Pb4SbAsBr2 [I-4m2], ε_biax = +1.5% in the (001) plane by WC -> E_strain 4.859 meV/atom, direction-averaged in-plane stress σip (positive for tension) 1.550 GPa